- the transition state of the gas-phase ligand exchange HfI4 + Al(CH3)3 → Hf(CH3)I3 + Al(CH3)2I, singlet path, step 2 of 2: ωB97X-D3(BJ) Al-I distance (bond that the reaction forms) 2.53 Å, Al-I Mayer bond order (bond that the reaction forms) 0.87
- product complex (PC) for the ligand exchange NbI₅(g) + AlH(CH₃)₂(g) → NbHI₄(g) + Al(CH₃)₂I(g), singlet: ωB97X-D3(BJ) Al-I distance (bond that the reaction forms) 2.64 Å, Al-I Mayer bond order (bond that the reaction forms) 0.61
- ligand-exchange intermediate for NbI₅(g) + AlCl₃(g) → NbClI₄(g) + AlCl₂I(g), singlet, with both the old and the new bonds: ωB97X-D3(BJ) Al-I distance (bond that the reaction forms) 2.57 Å, Al-I Mayer bond order (bond that the reaction forms) 0.72
- product complex (PC) for the ligand exchange HfI₄(g) + Al(CH₃)₃(g) → Hf(CH₃)I₃(g) + Al(CH₃)₂I(g), singlet: ωB97X-D3(BJ) Al-I distance (bond that the reaction forms) 2.64 Å, Al-I Mayer bond order (bond that the reaction forms) 0.60
- gaseous AlI, name: aluminium monoiodide: ωB97X-D3(BJ) Al-I distance 2.508 Å
- reactant complex (RC) for the ligand-exchange reaction NbI₅ + AlH₃ → NbHI₄ + AlH₂I in the gas phase, singlet: ωB97X-D3(BJ) Al-I distance (bond that the reaction forms) 2.76 Å, Al-I Mayer bond order (bond that the reaction forms) 0.44
- ligand-exchange intermediate for NbI₅(g) + AlH(CH₃)₂(g) → NbHI₄(g) + Al(CH₃)₂I(g), singlet, with both the old and the new bonds: ωB97X-D3(BJ) Al-I distance (bond that the reaction forms) 2.60 Å, Al-I Mayer bond order (bond that the reaction forms) 0.62
- vapor-phase conversion of AlH(CH₃)₂ and AlI₃ into Al(CH₃)₂I and AlHI₂ by exchange of ligands: ωB97X-D3(BJ) Al-I distance (new bond in the first product) 2.47 Å, Al-I Mayer bond order (new bond in the first product) 1.13, Hirshfeld charge on the Al in the first product 0.53 e, Al-H distance (new bond in the second product) 1.57 Å, Al-H Mayer bond order (new bond in the second product) 0.96, Hirshfeld charge on the Al in the second product 0.41 e
- product complex (PC) for the ligand exchange TaI₅(g) + AlH₃(g) → TaHI₄(g) + AlH₂I(g), singlet: ωB97X-D3(BJ) Al-I distance (bond that the reaction forms) 2.48 Å, Al-I Mayer bond order (bond that the reaction forms) 1.13
- ligand-exchange intermediate for HfI₄(g) + AlH₃(g) → HfHI₃(g) + AlH₂I(g), singlet, with both the old and the new bonds: ωB97X-D3(BJ) Al-I distance (bond that the reaction forms) 2.54 Å, Al-I Mayer bond order (bond that the reaction forms) 0.85